DFT results

| compound | symmetry | case | method | remark | result |
|---|---|---|---|---|---|
| amorphous Al2O3 between TiN(001) electrodes with 5.2 more O per nm² | - | Al on N's site (2.1 Å into the amorphous Al2O3 from the electrode's outer plane; nearest its centre are Al at 0.0 Å, O at 1.9 Å and O at 1.9 Å) in a stack | PBEsol on r²SCAN geometries | atoms' shifts narrowly missed their lab check; one small model of the interface; the stack has a lower, rebuilt form; includes a wider rearrangement of the stack; atoms move off their sites | change in Al 2p binding energy on introducing the defect (initial-state model, single-atom value, 3rd highest among 3 kinds of site 2.8 Å from the defect centre) 0.34 eV; defect-induced ΔEB(Al 2p) (initial state, one atom 2.8 Å from the defect center, 2nd highest of 3 distinct values there) 0.53 eV; defect-induced chemical shift of the aluminum 2p binding energy (initial state, one atom, highest value among 3 environments at 2.8 Å from the defect centre) 1.10 eV; defect-induced initial-state Al 2p core-level shift for one atom 3.0 Å from the defect center 0.05 eV; defect-induced initial-state O 1s core-level shift for one atom 3.1 Å from the defect center 0.30 eV; defect-induced initial-state Ti 2p core-level shift for one atom 3.1 Å from the defect center -0.12 eV |
| hydroxylated α-cristobalite SiO2(101) (single silanols, 4.9 OH/nm²) | - | band of the O-H stretch of OH bonded to Ge (one mode per cell) at the reacting site before the step Ge-O-H* + HfCl4 → Ge-O-HfCl3* + HCl (earlier: GeCl4 binds at O-H and loses Cl as HCl, then H2O replaces the grafted group's Cl with OH, releasing HCl (three times)), 1.6 nm² per periodic cell | rev-vdW-DF2 | not checked against measurements | infrared intensity per cell for polarization perpendicular to the surface 61 km/mol |
| Pd(111) slab, initially bare, with F surface coverage of 15.3 atoms per square nanometre | - | 0.79 nm² slab cell | r²SCAN+rVV10 | a rebuilt layer, which a real surface needn't reach; from a provisional projection; its electronic state is in doubt; r2SCAN+rVV10's magnetism here may be an artefact | mean Pd–Pd back-bond ICOHP before modification (intact bonds, lifted surface Pd bonded to 4 added F) -0.96 eV; avg. ICOHP, intact back bonds to Pd (modified surface, lifted surface Pd bonded to 4 added F) -0.33 eV |
| clean AlN(11-20) | - | neutral Sn atom on Al's site, 1.07 nm² cell | HSE06-D3(BJ)//r²SCAN+rVV10 | its k-points omit Γ, so the gap may be too wide; the reference has a trapped carrier, so it depends on that one's depth | computed gap of the thin slab with its surface states (with Sn in the third atomic layer) 1.24 eV; highest occupied level of the slab (with Sn in the third atomic layer, relative to vacuum) -3.54 eV; lowest unoccupied level of the slab (with Sn in the third atomic layer, relative to vacuum) -2.30 eV; computed gap of the thin slab with its surface states (with Sn in the fourth atomic layer) 0.99 eV; highest occupied level of the slab (with Sn in the fourth atomic layer, relative to vacuum) -3.35 eV; lowest unoccupied level of the slab (with Sn in the fourth atomic layer, relative to vacuum) -2.35 eV |
| In-Ga-O in the amorphous phase (In:Ga at. ratio 2:1) | - | Ga atom (bonded to 4 O; 2.44 Å from the defect) at an O vacancy (charge +2; the missing O was bonded to 2 In and 1 Ga; nearest metals In at 2.0 Å, In at 2.1 Å, Ga at 2.4 Å, In at 2.9 Å and Ga at 3.4 Å) | r2SCAN | not checked against measurements; a learned potential made the glass; includes a lasting rearrangement of the glass; without the cell's charged background, about 0.2 eV higher per unit of positive charge; with the core hole its sign may differ | initial-state chemical shift of the Ga 1s binding energy from its mean in the defect-free film 0.13 eV; initial-state gallium 1s core-electron binding energy minus that of the same atom without the defect 0.33 eV |
| amorphous InGaZnO4 with a low mass density of 4.75 g cm⁻³ | - | In atom (neighbours O at 2.07, 2.11, 2.11, 2.18 and 2.27 Å; nearest metal Zn at 3.28 Å; 3.51 Å from the defect) at an O vacancy holding one H (charge 0; as H on metal; the missing O was bonded to 1 In and 3 Zn; nearest metals Zn at 1.8 Å, Zn at 1.9 Å, In at 2.1 Å, Zn at 2.3 Å and Zn at 3.4 Å) | r2SCAN | a learned potential made the glass; this form is never the stable one in HSE06 | s-projected atomic spin population (PAW sphere) 0.002 electrons; np↑ − np↓ within the atomic PAW sphere 0.000 electrons; d-projected spin population within the atomic PAW sphere 0.000 electrons |
| bare Cu(111) | - | Cl atom (bonded to C; one of 2 alike) of intact adsorbed CCl4, coverage 1.14 per nm² | PBEsol ΔSCF on r²SCAN+rVV10 geometries | its lab check passed, but had no case like this; at best metastable, as a reacted form is lower; a charge-transfer final state, so the main line may lie higher | Cl 2p3/2 BE (vs. EF, one-point calibration to experiment) 200.04 eV |
| Al(CH3)3 adsorbed on Ru(0001) precovered with 11.8 F per nm² | - | 1.02 nm² cell | r²SCAN+rVV10//rev-vdW-DF2 | the same calculation in rev-vdW-DF2 missed its lab check on clean surfaces; it may split as it lands | ΔE_ads (negative for stable adsorption) -2.20 eV |
| heavily doped GaSb (F-43m) with 3.12% substitution of Ga by Mg ([Mg] = 5.5×10²⁰ cm⁻³) | - | periodic dopant array, charge state q = 0, cell fixed to the undoped r2SCAN+rVV10 lattice, no SOC | r2SCAN | not checked against measurements | dopant scattering strength for holes 0.30 eV from the band edge at scattering vector 0.52 Å⁻¹, as rms matrix element times cell volume 49 eV Å³ |
| β-Si3N4(0001) with 6.0 NH2/nm² and 6.0 NH/nm² | - | band of the Ru-C stretch of CH bonded to two C and Ru (mixed with the skeletal bend at CH bonded to two C and Ru; one mode per cell) at the reacting site after the step Ru(chd)(CO)3 → Ru(chd)(CO)2* + CO (chd = 1,3-cyclohexadiene), 1.5 nm² per periodic cell | PBEsol | such values missed their lab check in r2SCAN+rVV10; the product may have lower forms | harmonic frequency ω 447 cm^-1 |
| In-Zn-O in the amorphous phase (In:Zn at. ratio 1:1) | - | Zn atom (bonded to 3 O; to 4 O without the defect; 2.39 Å from the defect) at an O vacancy (charge +2; the missing O was bonded to 1 In and 2 Zn; nearest metals Zn at 2.0 Å, In at 2.1 Å, Zn at 2.4 Å, Zn at 3.4 Å and Zn at 3.4 Å) | r2SCAN | not checked against measurements; a learned potential made the glass; includes a lasting rearrangement of the glass; without the cell's charged background, about 0.2 eV higher per unit of positive charge; with the core hole its sign may differ | initial-state chemical shift of the Zn 1s binding energy from its mean in the defect-free film 0.75 eV; initial-state zinc 1s core-electron binding energy minus that of the same atom without the defect 0.81 eV |
| the reaction Nb(Cp)* → Nb(cyclo[CCHCHCHCH])* + H* on Si-terminated NbSi2(10-12) precovered with 15.6 Si per nm² | - | 1.53 nm² cell | rev-vdW-DF2 | the layer has a lower arrangement that the search missed; the saddle has no imaginary mode on a rigid slab; the surface itself rearranges; counts from the reactant's rearranged layer; the layer is metastable; the barrier may be too low, as DFT didn't follow the whole path; the saddle is mainly another motion than the bond's breaking | carbon-hydrogen distance in the activated complex (bond being broken) 1.15 Å; q_ads(TS), net Bader charge 0.59 e; E_ZPE(TS) − E_ZPE(IS) -0.08 eV |
| In-Ga-O in the amorphous phase (In:Ga at. ratio 1:2) | - | O atom (bonded to 3 Ga; 2.66 Å from the defect) at an O vacancy holding one H (charge +1; as H on metal; the missing O was bonded to 3 Ga; nearest metals Ga at 1.9 Å, Ga at 1.9 Å, Ga at 2.6 Å, In at 3.2 Å and Ga at 3.3 Å) | r2SCAN | such values missed their lab check; a learned potential made the glass | ¹⁷O quadrupole coupling C_Q (eQV_zz/h) 4.36 MHz; quadrupolar asymmetry 0.37 |
| cubic Ni (nickel) | Fm-3m | freestanding 0.73-nm-diameter nanowire oriented along the [100] direction, 14 atoms per unit cell, T = 300 K, transport along the wire axis | PBEsol | not checked against measurements; a lower magnetic state may have been missed | ballistic conductance Gb 6.67 G₀; Sharvin conductance per unit cross section GSh/A 1.23 ×10¹⁵ S/m²; ratio of ballistic conductance per cross-sectional area to that of the bulk 0.635; σ/σ_bulk (same constant τ) 0.625; majority-spin ballistic conductance fraction G_maj/(G_maj + G_min) 38 % |
| amorphous oxide with a metal composition of In:Ga:Zn = 2:3:1 | - | O atom (bonded to 1 In and 3 Ga; to 1 In and 2 Ga without the defect; 2.55 Å from the defect) at an O vacancy with one H 5.5 Å away (charge +1; as H on metal; the missing O was bonded to 1 In and 2 Ga; the metals nearest to the vacant site are Ga at 1.8 Å, Ga at 2.1 Å, In at 2.3 Å, Ga at 2.8 Å and Ga at 3.3 Å) | HSE06 on r²SCAN geometries | such values missed their lab check; a learned potential made the glass | ¹⁷O quadrupole coupling C_Q (eQV_zz/h) -2.33 MHz |
| reaction of aqueous HF2⁻ with Si(SiH3)3-Br (a cluster model of Si after halogen etching) that breaks the Si-Br bond | - | no further explicit waters, etchant at 1 mol/L, associative path | LC-ωPBE-D3(BJ)/SMD//B3LYP-D4 | this method missed its lab check; no saddle was found, so a constrained structure stands in for it; with so few waters the separated reactants lie too high, so the etchant seems too reactive | free energy of TS1 (Si–F formation with H transfer) relative to the isolated reactants at 25 °C 29.7 kJ mol⁻¹; relative free energy of TS2 at 25 °C (Si-Br cleavage, separated reactants taken as zero) -14.8 kJ mol⁻¹ |
| a regular Si-Si bond near the interface of SiO2 on relaxed Si0.5Ge0.5(001) | - | 0.7 Å into the Si0.5Ge0.5 from interface 2, total charge 0, reaction: Si-Si + HF → Si-F + H-Si | r²SCAN+rVV10 | one path at one site in one model; not checked against measurements | IS energy referenced to the separated reactants, neutral site and gas-phase HF -0.18 eV; energy at the top of the minimum-energy path relative to the unreacted neutral site and isolated HF 1.32 eV; final-state energy on the reaction path, measured from the unreacted neutral site and isolated HF -0.39 eV |
| amorphous oxide with a metal composition of In:Ga:Zn = 1:3:2 | - | O atom (bonded to 2 Ga and 1 Zn; 2.42 Å from the defect) at an O vacancy with one H 2.5 Å away (charge -1; as H on metal; the missing O was bonded to 2 In, 1 Ga and 1 Zn; the metals nearest to the vacant site are In at 1.8 Å, In at 1.9 Å, Ga at 2.3 Å, Zn at 2.5 Å and Zn at 3.7 Å) | HSE06 on r²SCAN geometries | such values missed their lab check; a learned potential made the glass; metals trap two of the electrons, and in HSE06 such forms are almost never as stable as charge +1 | ¹⁷O quadrupole coupling C_Q (eQV_zz/h) 5.47 MHz |
| HfCpCl2 adsorbed on Hf/N-terminated HfN(100) | - | - | rev-vdW-DF2 | - | smallest bond length between Hf of the adsorbate and N of the surface 2.26 Å; shortest bond from adsorbate Hf to surface Hf 3.17 Å; smallest bond length between Cl of the adsorbate and Hf of the surface 2.57 Å; max. Hf-C bond length (adsorbate) 2.50 Å; d_max(C-C) within the adsorbate 1.44 Å; Hf–Cl bond distance in the adsorbate 2.53 Å |
| w-aluminum nitride | - | V_Al-Si_Al pair, charge 0, spin 1, about C1 symmetry, nucleus: N with 3 Al at 1.87 to 1.89 Å, with the most spin | r²SCAN on HSE06 geometries | in a test radical the isotropic part was over 25% off the all-electron value | ¹⁴N Fermi contact hyperfine constant 24.9 MHz; ¹⁴N anisotropic hyperfine constant b (A∥ = a + 2b) 17.5 MHz |
| Si–N bond rupture upon H3PO4 attack on the silicon nitride model compound Si(NH2)2(OH)-NHSiH3 in aqueous media | - | with 3 extra explicit water molecules and 1 M etchant, via an associative route | LC-ωPBE-D3(BJ)/SMD//B3LYP-D4 | this method missed its lab check | ΔG(separated reactants → TS2) at 25 °C with 2 H transfers in TS2 -36.2 kJ mol⁻¹; Gibbs free energy of the second intermediate (adduct) relative to the separated reactants at 25 °C -65.4 kJ mol⁻¹; Gibbs energy of the third activated complex (Si-O bond forming) minus the summed Gibbs energies of the individual reactants at 25 °C -26.5 kJ mol⁻¹ |
| In-Zn-O in the amorphous phase (In:Zn at. ratio 1:3) | - | O atom (bonded to 2 In and 2 Zn at 2.02 to 2.24 Å), no defects, quench #6 | HSE06 on r²SCAN geometries | such values missed their lab check; a learned potential made the glass | ¹⁷O quadrupole coupling C_Q (eQV_zz/h) 2.10 MHz |
| Ga-Zn-O in the amorphous phase (Ga:Zn at. ratio 1:5) | - | Ga atom (bonded to 4 O; 2.92 Å from the defect) at interstitial H (charge +1; as a hydroxyl; nearest metals Zn at 2.3 Å, Zn at 2.3 Å, Zn at 2.4 Å, Zn at 2.6 Å and Zn at 2.9 Å) | r2SCAN | not checked against measurements; a learned potential made the glass; without the cell's charged background, about 0.2 eV higher per unit of positive charge; with the core hole its sign may differ | initial-state chemical shift of the Ga 1s binding energy from its mean in the defect-free film 0.03 eV; initial-state gallium 1s core-electron binding energy minus that of the same atom without the defect 0.26 eV |
| In-Ga-O in the amorphous phase (In:Ga at. ratio 3:1) | - | O atom (bonded to 2 In and 2 Ga; 3.25 Å from the defect) at an O vacancy holding two H (charge +2; as one H on metal and a hydroxyl; the missing O was bonded to 3 In and 1 Ga; nearest metals In at 2.1 Å, Ga at 2.2 Å, In at 2.2 Å, In at 2.5 Å and In at 3.4 Å) | r2SCAN | such values missed their lab check; a learned potential made the glass | ¹⁷O quadrupole coupling C_Q (eQV_zz/h) 0.93 MHz; quadrupolar asymmetry 0.72 |